Compound & System & Method & Remark & Result \\
\hline
SiO2 on Si(001) & Si atom (bonded to 3 O at 1.62 to 1.63 Å and 1 Si at 2.40 Å; 1.3 Å from the defect's centre; 2.4 Å into the amorphous SiO2 from the interface) at an O vacancy (charge 0; 1.4 Å into the amorphous SiO2 from the interface) in a stack & HSE06 ΔSCF & atoms' shifts narrowly missed their lab check; one small model of the interface; the frozen core made Si's shifts 12% too large in test molecules; includes this model's interface dipole & Si 2p XPS chemical shift from the mean binding energy inside the defect-free silicon 2.92 eV \\
Si (silicon) & substitutional Sc, charge +1, atom: Si with 3 Si at 2.32 to 2.46 Å and 1 Sc at 2.57 Å, 2.5 Å from the defect & r2SCAN ΔSCF & such values missed their lab check; one k-point can split like atoms by about 0.3 eV; the frozen core may make Si's shifts 10 to 20% too large & EB(Si 2p) − EB(Si 2p, perfect crystal) -0.42 eV; Si 2p initial-state CLS vs. defect-free bulk -0.23 eV; final-state contribution to the Si 2p core-level shift relative to the perfect crystal -0.19 eV \\